{"formula": "gas-phase reaction AsH2(OMe) → AsH3 + HCHO", "xc": "r2SCAN-D4//PBE0-D3(BJ)", "remark": "not checked against measurements", "one-step enthalpic barrier at 298 K [kJ mol⁻¹]": 277.9}
{"formula": "C-doped polar orthorhombic ZrO2 (Pca2₁) with C on 6.25% of cation sites", "case": "zero external stress, single Zr30C2O64 SQS cell, concerted ferroelectric switching by O migration across the cation layers via Pbcm", "xc": "r2SCAN+rVV10", "remark": "not checked against measurements", "polarization switching barrier [meV per formula unit]": 194.6, "reaction energy of polarization switching, E_final − E_initial, without dopant rearrangement [meV per formula unit]": 0.1, "switched charge density along c divided by two (Ps) [μC/cm2]": 71.2}
{"formula": "a-In-Zn-O (cation ratio In:Zn = 1:2)", "case": "Zn atom (bonded to 4 O and 1 H; to 5 O without the defect; 1.98 Å from the defect) at an O vacancy holding one H (charge -1; as H on metal; the missing O was bonded to 1 In and 2 Zn; nearest metals Zn at 1.8 Å, Zn at 2.0 Å, In at 2.2 Å, In at 3.2 Å and Zn at 3.3 Å)", "xc": "LAK on r2SCAN geometries", "remark": "such values missed their lab check; a learned potential made the glass; it may ionize in a larger cell; metals trap two of the electrons, and in HSE06 such forms are almost never as stable as charge +1", "⁶⁷Zn quadrupole coupling constant (C_Q) [MHz]": -10.2}
{"formula": "gas-phase dissociative ionization e⁻ + SiBr(NMe2) → SiBr + NMe2⁺ + 2 e⁻", "xc": "B2GP-PLYP-D3(BJ)//ωB97X-D3(BJ)", "remark": "not checked against measurements; a ground state's spin is unsure; the ion is taken intact, though it has a lower isomer", "thermodynamic threshold (T = 0 K) [eV]": 12.81}
{"formula": "a-SiO2 (1 OH : 6 Si) with a single Ru interstitial", "case": "charge state +3, ground-state site in each structural model, averaged over models", "xc": "DFT (r2SCAN)", "remark": "the glass is a bond-switching model", "Ru Bader charge [e]": 1.64, "total magnetic moment [Bohr magnetons]": 2.3}
{"formula": "the gas-phase reaction MoO2Br2 + SiF(OSiH3)3 → MoO(OSi(OSiH3)3)Br2F", "case": "second reactant: a molecular model of a fluoride; surface modeled: silica", "xc": "ωB97X-D3(BJ)", "remark": "the new group bends back onto the metal, which a surface may not allow", "d(Si–F) of the broken bond in the product [angstrom]": 3.22, "Si–F Mayer bond order in the product (broken bond)": 0.00, "r(Mo–F) for the bond formed in the product [angstrom]": 1.87, "Mayer bond order of the new Mo-F bond in the product": 0.90, "r(Si–O) for the bond formed in the product [angstrom]": 1.66, "Mayer bond order of the new Si-O bond in the product": 1.04}
{"formula": "bare (0001) face of ruthenium", "case": "bis(cyclopentadienyl)ruthenium adsorbed on a full inhibitor layer of 3-hexyne (bound by hexyne → C6H9* + ½ H2; 3.2 per nm²), slab cell with a surface area of 1.57 nm²", "xc": "r2SCAN+rVV10", "remark": "not checked against measurements", "molecular ΔE_ads (negative for binding) [eV]": -0.68}
{"formula": "IGZO (InGaZnO4)", "sg": "P2/m", "case": "pair made of substitutional nitrogen on the oxygen site and a vacancy on the indium sublattice (NO–VIn), cation-ordered structure, lowest-energy configuration for each charge state", "xc": "DFT (r2SCAN)", "remark": "depends on the cell's size; not checked against measurements", "transition level ε(2+/+) measured from the VBM [eV]": 1.24, "pressure coefficient of the (+2/+1) transition level relative to the valence band maximum [meV/GPa]": -48, "shift per unit pressure of the (+2/+1) trap depth measured from the conduction band edge, EC − ET [meV/GPa]": 68}
{"formula": "CH3NH(ads) → CH3(ads) + NH(ads) on Mo(111)", "xc": "RPBE//rev-vdW-DF2", "remark": "not checked against measurements", "ΔE_rxn (species adsorbed separately) [eV]": -0.29}
{"formula": "D024 ZrPd3", "sg": "P63/mmc", "case": "r2SCAN structure", "xc": "LAK + Boltzmann transport with a constant mean free path", "remark": "the same calculation in r2SCAN missed its lab check", "Hall carrier concentration nH at 295 K (from the magnitude of the mean RH) [×10²² cm⁻³]": 1.27, "Hall mobility μH at 295 K per nanometer of mean free path [cm² V⁻¹ s⁻¹]": 1.53}
{"formula": "zinc-blende InAs", "sg": "F-43m", "case": "Pt on In's site", "xc": "DD-RSH-CAM", "remark": "this method missed its lab check on levels", "zero-phonon line energy E_ZPL for capture of a hole by the defect with charge 0 [eV]": 0.28, "reorganization energy for hole capture by the q = 0 defect [eV]": 0.15, "average vibrational quantum for hole capture by a center of charge 0 [meV]": 17, "HR factor S, lower limit (h⁺ capture, charge state 0)": 8.8, "classical hole capture barrier (q = 0) [eV]": 0.03}
{"formula": "a-In-Ga-O (cation ratio In:Ga = 3:1)", "case": "In atom (bonded to 6 O at 2.13 to 2.22 Å), defect-free, melt-quenched sample 4", "xc": "r2SCAN with semicore states", "remark": "such values missed their lab check, which had only other elements; a learned potential made the glass", "nuclear quadrupole interaction constant C_Q(¹¹⁵In) [MHz]": 73}
{"formula": "dried a-SiO2 slab with a free OH coverage of 1.4 nm⁻² and strained Si exposed at the surface", "case": "intact adsorbed RuO4, adsorption density 0.69 nm⁻²", "xc": "r2SCAN on r2SCAN+rVV10 geometries", "remark": "one small patch, and a learned potential made the glass; the surface is metastable, as it has a lower form", "change in vacuum level on adsorption (after minus before) [eV]": -0.39}
{"formula": "Si4O5N2 on Si(001)", "case": "Si dangling bond (backed by three Si, a centre of the Pb family) with added S near the interface, 0.9 Å into the Si from interface 1", "xc": "hybrid DFT (HSE06)", "remark": "one site in one model; the passivant also bonds to other atoms", "net spin moment of the cell at charge 0 [Bohr magnetons]": 1, "shortest bond length of the S atom, to Si, charge state 0 [angstrom]": 2.132, "IAO partial charge on S (charge state 0) [e]": -0.35, "highest Hirshfeld atomic spin density, on Si, q = 0 [Bohr magnetons]": 0.22}
{"formula": "N on O's site in amorphous Ga-Zn oxide (Ga:Zn = 1:1)", "case": "at an O site originally bonded to Ga at 1.83 Å, Ga at 1.88 Å, Zn at 1.99 Å", "xc": "hybrid DFT (HSE06)", "remark": "a learned potential made the glass; not checked against measurements, and a related check on crystals missed; one site in one model", "ΔE_rxn of O vacancy filling (½N2 reference, charge 0 → -1, EF = EC, negative when favored) [eV]": -1.07, "ΔE_rxn of O vacancy filling (½N2 reference, charge +2 → -1, EF = EC, negative when favored) [eV]": -2.48}
{"formula": "Si(001)-(2×1) with SB steps having rebonded edges and H passivation away from the reaction site", "case": "reaction SnCl4(g) → SnCl3* + Cl* (dissociative adsorption) at two neighbouring rebonded atoms at a step's foot (bare Si and bare Si), lateral cell area of 4.73 nm²", "xc": "r2SCAN+rVV10", "ZPE(product) − ZPE(separated reactants) [eV]": 0.03}
{"formula": "reaction Rh(Me-amd)(CO)2* + H* → Rh(CO)2* + HMe-amd* on Al/Rh-terminated RhAl(110)", "case": "HMe-amd: N,N'-dimethylacetamidine, Me-amd: N,N'-dimethylacetamidinate", "xc": "harmonic transition-state theory on rev-vdW-DF2", "remark": "this method missed its lab check on barriers; the saddle is only one stage's, and another may be higher; DFT didn't follow the whole path", "log10 of the forward reaction rate per site in s⁻¹ at unit coverages and 200 °C": 1.6, "log10 of the forward reaction rate per site in s⁻¹ at unit coverages and 300 °C": 3.7, "log10 of the forward reaction rate per site in s⁻¹ at unit coverages and 400 °C": 5.2, "300 °C reverse rate constant per site at unit coverages, log10(k/s⁻¹)": 3.9}
{"formula": "silicon carbide (SiC)", "sg": "F-43m", "case": "Shockley partial of 90° character, Burgers vector 1/6⟨112⟩, line along ⟨110⟩, glide plane (111), core structure: glide set, with the double-period reconstruction, dipole array with cores 15 Å apart", "xc": "DFT (r2SCAN)", "remark": "not checked against measurements", "dislocation core energy per unit length (core radius rc = b), average of the C and Si cores [eV/Å]": 0.554, "total energy per unit length of dislocation line, E_core + Eel + ESF, C/Si core average [eV/Å]": 1.337, "Kb²/4π [eV/Å]": 0.378, "volume change per unit dislocation length, C/Si core average [Å³/Å]": 0.7}
{"formula": "K + Cu system (two neutral atoms in free space)", "case": "zero of energy at infinitely separated atoms, lowest electronic state obtained", "xc": "scalar-relativistic LDA", "remark": "not checked against measurements", "interaction energy at a separation of 1.8 Å [eV]": 0.337, "interaction energy at a separation of 2 Å [eV]": -0.970, "interaction energy at a separation of 2.2 Å [eV]": -1.641}
{"formula": "amorphous In-Ga-Zn-O (In:Ga:Zn = 1:3:2)", "case": "Ga atom (neighbours O at 1.87, 1.88 and 1.92 Å; H at 1.59 Å; nearest metal Zn at 2.85 Å; 1.59 Å from the defect) at an O vacancy holding two H (charge +2; as one H on metal and a hydroxyl; the missing O was bonded to 1 Ga and 3 Zn; nearest metals Ga at 1.7 Å, Zn at 2.1 Å, Zn at 2.2 Å, Zn at 2.7 Å and Ga at 3.0 Å)", "xc": "DFT (r2SCAN)", "remark": "such values missed their lab check; a learned potential made the glass; includes a lasting rearrangement of the glass", "⁷¹Ga quadrupole coupling constant (C_Q) [MHz]": -10.5, "EFG asymmetry parameter η": 0.60}
{"formula": "gaseous CH3NCO", "case": "at 10 Pa with 100 Pa N2 as the bath gas", "xc": "unimolecular rate theory on ωB97M-V//PBE0-D3(BJ)", "remark": "this method missed its lab check on main-group rates; faster routes may be missing; the fastest channel needs a change of spin, so may be far slower", "log10(k_max / s⁻¹) for total one-step unimolecular decomposition at 100 °C, with k_max an upper bound": -26.6, "log10(k_max / s⁻¹) for total one-step unimolecular decomposition at 200 °C, with k_max an upper bound": -17.8, "log10(k_max / s⁻¹) for total one-step unimolecular decomposition at 300 °C, with k_max an upper bound": -12.1, "log10(k_max / s⁻¹) for total one-step unimolecular decomposition at 400 °C, with k_max an upper bound": -8.3, "temperature at which the maximum estimate of the total one-step unimolecular dissociation rate reaches 0.01 s⁻¹ [°C]": 675}
{"formula": "orthorhombic molybdenum monoboride", "xc": "DFT (r2SCAN)", "remark": "not checked against measurements", "Mo s-orbital share of the PDOS at EF [%]": 1, "Mo p contribution to the projected density of states at the Fermi level [%]": 1, "Mo-d fraction of the projected DOS at the Fermi energy [%]": 88, "B p contribution to the projected density of states at the Fermi level [%]": 10}
{"formula": "transition state in the aqueous cleavage of the As-O bond of As(OH)2-OAs(OH)2 (a cluster model of the native oxide of a III-V compound of As) by HCl", "case": "3 further explicit waters, etchant at 1 mol/L, its parts already together, direct path with no adduct; at this point: As-Cl forms, As-O breaks and H transfer", "xc": "B3LYP-D4/C-PCM", "d(As–O) for the bond to the leaving group [angstrom]": 2.057, "modulus of the imaginary frequency ωi [cm-1]": 638, "internuclear distance of the nascent As–Cl bond [angstrom]": 2.612, "angle between the forming bond and the leaving-group bond [degrees]": 171}
{"formula": "O_i point defect near the interface of a-HfO2 on a-In3GaZn2O8", "case": "0.4 Å into the amorphous In3GaZn2O8 from interface 1, bonded to 1 Hf + 1 O + 2 Zn at charge 0, bonded to 2 In + 2 Zn at charge -2", "xc": "hybrid DFT (HSE06)", "remark": "one site in one model", "net spin moment of the cell at charge 0 [Bohr magnetons]": 0.00, "closest-neighbor bond length of the O atom, to another O, charge state 0 [angstrom]": 1.471, "IAO partial charge on O (charge state 0) [e]": -0.60}